DFT results

crystal  symmetry  case  theory  remark  result
SrZn₂Al₅  #71  (010) surface plane, film thickness 7.3 Å  PBEsol  doubtful  density of states within about 0.2 eV of the Fermi level 0.524 states/eV per atom
La3FeAu  C2/m  (010) surface, 7.7 Å film  r2SCAN+rVV10  -  density of states within about 0.2 eV of the Fermi level 0.991 states/eV per atom; spin polarisation near the Fermi level -10.64 %; largest spin moment on one atom 1.712 μB